Computed values

Be$_{2}$Ir$_{3}$OsRu$_{2}$ (space group P4/mmm) by time-dependent r²SCAN -> main peak of electron energy loss by TDDFT 30.2 eV
SiS$_{4}$ (space group I4$_{1}$/amd) by time-dependent LDA -> main peak of electron energy loss by TDDFT 19.7 eV
rock salt EuS by time-dependent LDA -> main peak of electron energy loss by TDDFT 13.7 eV
MgKCl$_{3}$ (space group P4/mbm) by time-dependent LDA -> main peak of electron energy loss by TDDFT 21.3 eV